## low-density amorphous InGaZnO4 (4.75 g/cm³), In atom (bonded to 5 O; to 4 O without the defect; 2.73 Å from the defect) at interstitial H (charge +1; as a hydroxyl; nearest metals Ga at 2.4 Å, Zn at 2.6 Å, In at 2.7 Å, Ga at 3.2 Å and Zn at 3.3 Å)
r2SCAN results
remark: such values missed their lab check, which had only other elements; a learned potential made the glass; includes a lasting rearrangement of the glass
¹¹⁵In nuclear quadrupole coupling constant (C_Q): -312 MHz
ηQ: 0.62

## amorphous In-Ga-Zn oxide (In:Ga:Zn = 3:2:1), In atom (bonded to 6 O; 3.64 Å from the defect) at an O vacancy (charge 0; the missing O was bonded to 1 In, 1 Ga and 1 Zn; nearest metals Zn at 2.1 Å, In at 2.3 Å, Ga at 2.5 Å, Ga at 2.6 Å and Zn at 3.2 Å)
r2SCAN results
remark: such values missed their lab check, which had only other elements; a learned potential made the glass
¹¹⁵In nuclear quadrupole coupling constant (C_Q): 216 MHz
ηQ: 0.83

## amorphous In-Ga oxide (In:Ga = 3:1), In atom (bonded to 6 O; 3.61 Å from the defect) at interstitial H (charge -1; as H on metal; nearest metals In at 1.8 Å, In at 1.9 Å, Ga at 2.8 Å, In at 3.1 Å and In at 3.4 Å)
HSE06 on r²SCAN geometries results
remark: such values missed their lab check, which had only other elements; a learned potential made the glass; usually not the lowest form at this charge
¹¹⁵In nuclear quadrupole coupling constant (C_Q): -400 MHz

## indium gallium oxide (amorphous, 2 In per 1 Ga), In atom (bonded to 6 O at 2.13 to 2.46 Å), defect-free, quenched sample 7
r2SCAN results
remark: such values missed their lab check, which had only other elements; a learned potential made the glass
¹¹⁵In nuclear quadrupole coupling constant (C_Q): 176 MHz
ηQ: 0.21

## indium zinc oxide (amorphous, 5 In per 1 Zn), In atom (bonded to 6 O; 3.57 Å from the defect) at interstitial H (charge -1; as H on metal; nearest metals Zn at 1.7 Å, In at 1.9 Å, In at 2.3 Å, In at 3.1 Å and In at 3.4 Å)
LAK on r²SCAN geometries results
remark: such values missed their lab check, which had only other elements; a learned potential made the glass; usually not the lowest form at this charge
¹¹⁵In nuclear quadrupole coupling constant (C_Q): 168 MHz

## amorphous indium gallium zinc oxide with an atomic ratio of In:Ga:Zn = 4:1:1, In atom (neighbours O at 2.03, 2.09, 2.10, 2.20 and 2.27 Å; nearest metal Zn at 3.08 Å; 2.49 Å from the defect) at interstitial H (charge +1; as a hydroxyl; nearest metals In at 2.5 Å, In at 2.5 Å, In at 2.8 Å, In at 3.0 Å and In at 3.3 Å)
r2SCAN results
remark: such values missed their lab check, which had only other elements; a learned potential made the glass
¹¹⁵In nuclear quadrupole coupling constant (C_Q): -206 MHz
ηQ: 0.57

## indium gallium oxide (amorphous, 1 In per 2 Ga), In atom (bonded to 6 O at 2.00 to 2.61 Å), defect-free, quenched sample 7
HSE06 on r²SCAN geometries results
remark: such values missed their lab check, which had only other elements; a learned potential made the glass
¹¹⁵In nuclear quadrupole coupling constant (C_Q): -371 MHz

## indium zinc oxide (amorphous, 2 In per 1 Zn), In atom (bonded to 5 O; 3.02 Å from the defect) at interstitial H (charge -1; as H on metal; nearest metals Zn at 1.7 Å, In at 2.1 Å, In at 3.0 Å, Zn at 3.3 Å and In at 3.9 Å)
LAK on r²SCAN geometries results
remark: such values missed their lab check, which had only other elements; a learned potential made the glass; usually not the lowest form at this charge
¹¹⁵In nuclear quadrupole coupling constant (C_Q): 268 MHz

## amorphous indium gallium zinc oxide with an atomic ratio of In:Ga:Zn = 1:4:1, In atom (bonded to 4 O; to 5 O without the defect; 3.95 Å from the defect) at an O vacancy holding two H (charge +2; as one H on metal and a hydroxyl; the missing O was bonded to 3 Ga; nearest metals Ga at 1.5 Å, Zn at 2.9 Å, Ga at 3.0 Å, Ga at 3.0 Å and Ga at 3.0 Å)
r2SCAN results
remark: such values missed their lab check, which had only other elements; a learned potential made the glass; includes a lasting rearrangement of the glass
¹¹⁵In nuclear quadrupole coupling constant (C_Q): 371 MHz
ηQ: 0.76

## non-crystalline In2O3, In atom (bonded to 5 O; 3.76 Å from the defect) at interstitial H (charge -1; as H on metal; nearest metals In at 1.8 Å, In at 2.0 Å, In at 3.1 Å, In at 3.2 Å and In at 3.2 Å)
r2SCAN results
remark: such values missed their lab check, which had only other elements; a learned potential made the glass; usually not the lowest form at this charge; the sign means little, as η is near 1
¹¹⁵In nuclear quadrupole coupling constant (C_Q): 268 MHz
ηQ: 0.98

## amorphous indium gallium zinc oxide with an atomic ratio of In:Ga:Zn = 3:1:1, In atom (bonded to 6 O; 3.48 Å from the defect) at an O vacancy (charge +2; the missing O was bonded to 3 In and 1 Zn; nearest metals In at 2.5 Å, In at 2.6 Å, Zn at 2.7 Å, In at 2.9 Å and In at 3.4 Å)
LAK on r²SCAN geometries results
remark: such values missed their lab check, which had only other elements; a learned potential made the glass; the sign means little, as η is near 1
¹¹⁵In nuclear quadrupole coupling constant (C_Q): -145 MHz